Within r2SCAN, HfO2:Zr in the polar orthorhombic phase at 25% cation substitution, the dopants filling adjacent (010) cation planes in turn (unstrained Hf24Zr8O64 supercell) (remark: not checked against measurements) is found to have an average ion-clamped dielectric constant ε∞ of 4.79. (La, W) co-doped monoclinic HfO2 (P21/c) with 12.5% La and 6.25% W on the cation sites (stress-free, Hf26La4W2O64 SQS supercell, one configuration) was studied in HSE06 (remark: not checked against measurements; the monoclinic phase is strongly distorted), where its average ion-clamped dielectric constant ε∞ equals 4.29. charge-compensated Zn-doped tetragonal Hf0.5Zr0.5O2 (P42/nmc) with Zn on 3.12% of cation sites and vacancies on 1.56% of O sites (epitaxially strained to the (001) plane of the polar phase at -2% biaxial strain, in its own lowest-energy orientation, single Zr16Hf15ZnO63 SQS) was studied in PBEsol (remark: not checked against measurements), where its average ion-clamped dielectric constant ε∞ equals 5.33. polar orthorhombic (Pca21) Hf0.5Zr0.5O2 with Er on 6.25% of the cation sites and compensating vacancies on 1.56% of the O sites (stress-free, Hf15Zr15Er2O63 SQS supercell, one configuration) was studied in PBEsol (remark: not checked against measurements), where its average ion-clamped dielectric constant ε∞ equals 5.25. charge-compensated Eu-doped tetragonal HfO2 (P42/nmc) with Eu on 12.5% of cation sites and vacancies on 3.12% of O sites (stress-free, Hf28Eu4O62 SQS supercell, one configuration) was studied in HSE06 (remark: not checked against measurements; the tetragonal cell is distorted, and is tetragonal only on average), where its average ion-clamped dielectric constant ε∞ equals 4.35. monoclinic (P21/c) ZrO2 with Ga on 3.12% of the cation sites and Ta on 3.12% of the cation sites (stress-free, one quasi-random Zr30GaTaO64 cell) was studied in PBEsol (remark: not checked against measurements), where its average ion-clamped dielectric constant ε∞ equals 5.32. Within PBEsol, (Al, Nb)-codoped t-HfO2 (P42/nmc) with dopants on 6.25% and 6.25% of cation sites, respectively (epitaxially strained to the (001) plane of the polar phase at -2% biaxial strain, in its own lowest-energy orientation, single Hf28Al2Nb2O64 SQS) (remark: not checked against measurements; the tetragonal cell is distorted, and is tetragonal only on average) is found to have an average ion-clamped dielectric constant ε∞ of 5.10. Within LDA, monoclinic (P21/c) Hf0.75Zr0.25O2 with Sc on 6.25% of the cation sites and compensating vacancies on 1.56% of the O sites (stress-free, one quasi-random Hf23Zr7Sc2O63 cell) (remark: not checked against measurements) is found to have an average ion-clamped dielectric constant ε∞ of 5.01. Within LDA, charge-compensated Ca-doped tetragonal ZrO2 (P42/nmc) with Ca on 3.12% of cation sites and vacancies on 1.56% of O sites (epitaxially strained to the (111) plane of the polar phase at -1% biaxial strain, in its own lowest-energy orientation, single Zr31CaO63 SQS) (remark: not checked against measurements) is found to have an average ion-clamped dielectric constant ε∞ of 5.52. Within HSE06, polar orthorhombic (Pca21) Hf0.5Zr0.5O2 with Sr on 3.12% of the cation sites and compensating vacancies on 1.56% of the O sites (stress-free, one quasi-random Zr16Hf15SrO63 cell) (remark: not checked against measurements) is found to have an average ion-clamped dielectric constant ε∞ of 4.50. Within r²SCAN+rVV10, tetragonal (P42/nmc) ZrO2 with Ba on 3.12% of the cation sites and compensating vacancies on 1.56% of the O sites (clamped to the polar phase's (111) plane at +3% biaxial strain, in its own lowest orientation, one quasi-random Zr31BaO63 cell) (remark: not checked against measurements; the tetragonal cell is distorted, and is tetragonal only on average) is found to have an average ion-clamped dielectric constant ε∞ of 4.98. Within r2SCAN, t-phase ZrO2 (space group P42/nmc) with 6.25 cation% Ge (epitaxially strained to the (001) plane of the polar phase at -3% biaxial strain, in its own lowest-energy orientation, single Zr30Ge2O64 SQS) (remark: not checked against measurements; the tetragonal cell is distorted, and is tetragonal only on average) is found to have an average ion-clamped dielectric constant ε∞ of 4.95. Within r2SCAN, 12.5 cat.% Y-doped tetragonal (P42/nmc) HfO2 with charge-compensating vacancies on 3.12% of the oxygen sites and the dopants filling consecutive cation planes perpendicular to the c axis of the polar phase (unstrained Hf28Y4O62 supercell) (remark: not checked against measurements; the tetragonal cell is distorted, and is tetragonal only on average) is found to have an average ion-clamped dielectric constant ε∞ of 4.59. charge-compensated Gd-doped tetragonal HfO2 (P42/nmc) with Gd on 6.25% of cation sites and vacancies on 1.56% of O sites (epitaxially strained to the (001) plane of the polar phase at -1% biaxial strain, in its own lowest-energy orientation, single Hf30Gd2O63 SQS) was studied in r2SCAN (remark: not checked against measurements; the tetragonal cell is distorted, and is tetragonal only on average), where its average ion-clamped dielectric constant ε∞ equals 4.66. Within PBEsol, tetragonal (P42/nmc) ZrO2 with N on 3.12% of the anion sites and compensating vacancies on 1.56% of the O sites (stress-free, Zr32O61N2 cell) (remark: not checked against measurements) is found to have an average ion-clamped dielectric constant ε∞ of 5.71. Within r2SCAN, charge-compensated In-doped tetragonal HfO2 (P42/nmc) with In on 6.25% of cation sites and vacancies on 1.56% of O sites (epitaxially strained to the (111) plane of the polar phase at 0% biaxial strain, in its own lowest-energy orientation, single Hf30In2O63 SQS) (remark: not checked against measurements; the tetragonal cell is distorted, and is tetragonal only on average) is found to have an average ion-clamped dielectric constant ε∞ of 4.67. W-substituted orthorhombic Pca2_1 Hf0.5Zr0.5O2 (W on 12.5% of cation sites) compensated by vacancies on 6.25% of cation sites (stress-free, Zr14Hf12W4O64 SQS supercell, one configuration) was studied in r²SCAN+rVV10 (remark: not checked against measurements; the polar phase is strongly distorted), where its average ion-clamped dielectric constant ε∞ equals 4.91. Within PBEsol, (La, Mo) co-doped monoclinic ZrO2 (P21/c) with 6.25% La and 3.12% Mo on the cation sites (stress-free, Zr29La2MoO64 SQS supercell, one configuration) (remark: not checked against measurements) is found to have an average ion-clamped dielectric constant ε∞ of 5.42. ZrO2 with the tetragonal P42/nmc structure (in-plane cell vectors of the polar phase's (101) plane scaled by -3% biaxial strain, own orientation of lowest energy) was studied in r2SCAN (remark: not checked against measurements), where its average ion-clamped dielectric constant ε∞ equals 5.05. Within r²SCAN+rVV10, tetragonal (P42/nmc) HfO2 with La on 6.25% of the cation sites and Mo on 3.12% of the cation sites (stress-free, one quasi-random Hf29La2MoO64 cell) (remark: not checked against measurements; the tetragonal cell is distorted, and is tetragonal only on average) is found to have an average ion-clamped dielectric constant ε∞ of 4.84. Within HSE06, Nb-substituted orthorhombic Pca2_1 Hf0.5Zr0.5O2 (Nb on 12.5% of cation sites) compensated by vacancies on 3.12% of cation sites (stress-free, Zr14Hf13Nb4O64 SQS supercell, one configuration) (remark: not checked against measurements) is found to have an average ion-clamped dielectric constant ε∞ of 4.65. P42/nmc ZrO2 containing 3.12 cation% Y, 3.12 cation% Ga and compensating vacancies on 1.56% of O sites (stress-free, Zr30YGaO63 SQS supercell, one configuration) was studied in HSE06 (remark: not checked against measurements), where its average ion-clamped dielectric constant ε∞ equals 4.66. Within HSE06, monoclinic (P21/c) ZrO2 with Al on 3.12% of the cation sites, Gd on 3.12% of the cation sites and compensating vacancies on 1.56% of the O sites (stress-free, one quasi-random Zr30AlGdO63 cell) (remark: not checked against measurements) is found to have an average ion-clamped dielectric constant ε∞ of 4.45. Within LDA, t-phase Hf0.5Zr0.5O2 (space group P42/nmc) with 6.25 cation% Ce (epitaxially strained to the (111) plane of the polar phase at -1% biaxial strain, in its own lowest-energy orientation, single Hf15Zr15Ce2O64 SQS) (remark: not checked against measurements) is found to have an average ion-clamped dielectric constant ε∞ of 5.58.